Simulation summary

compound & space group & system & method & remark & result \\
\hline
Co5Ni4 & I4/mmm & - & EAM (force field) & without LO-TO splitting & top zone-centre optical mode 282 cm⁻¹ \\
Hf6Sn2As & P-62m & - & rev-vdW-DF2 & doubtful: it includes the strain energy of another functional's geometry & formation energy from the elements -0.47 eV per atom \\
Ta-Cr-Fe compound Ta$_{2}$CrFe & Fm-3m, no. 225 & - & PBEsol & - & calculated energy gap 0.00 eV \\
NaCuNiSe2 & Cm & - & r2SCAN & - & formation energy from the elements -0.54 eV per atom \\
calcium indium vanadium fluoride CaInVF$_{6}$ & P312, no. 149 & +2% uniaxial deformation along [0001] & LDA+U & - & calculated energy gap 2.69 eV \\
Ti-Cu-Al compound Ti$_{2}$CuAl$_{2}$ & R3m, no. 160 & -2% uniaxial deformation along [0001] & BEEF-vdW & - & electronic density of states near the Fermi level (within about 0.2 eV) 0.765 states/eV per atom \\
Re-Mn-Ga compound ReMn$_{2}$Ga & Fm-3m, no. 225 & - & BEEF-vdW & doubtful: the average over energy may be far from the value at the Fermi level itself, and can even change the other way & electronic density of states near the Fermi level (within about 0.2 eV) 0.690 states/eV per atom \\
cobalt manganese niobium oxide CoMn$_{2}$NbO$_{6}$ & P1, no. 1 & - & r2SCAN+rVV10 & - & magnetic moment per atom 0.20 μ_B/atom \\
cadmium lead sulfide Cd$_{2}$PbS$_{3}$ & I4/mmm, no. 139 & - & r2SCAN & - & atomic volume 22.5 Å³ per atom \\
strontium gold aluminum germanide Sr$_{2}$Au$_{3}$AlGe$_{4}$ & P-4m2, no. 115 & -0.8% uniaxial deformation along [001] & SevenNet-0 (machine-learned potential) & - & atomic volume 22.0 Å³ per atom \\
copper aluminum gallium telluride Cu$_{3}$AlGa$_{2}$Te$_{6}$ & Cm, no. 8 & Cm site ordering, fraction of unlike pairs = 33% & PBEsol & - & electronic density of states near the Fermi level (within about 0.4 eV) 0.285 states/eV per atom; energy relative to the ordered P31m structure 7.816 meV/atom \\
Ni-Pt-Zn compound NiPt$_{5}$Zn$_{4}$ & P4/mmm, no. 123 & - & MACE-MPA-0 (machine-learned potential) & - & lowest ω$_{opt}$(Γ) (< 0 if imaginary) 38.74 cm⁻¹ \\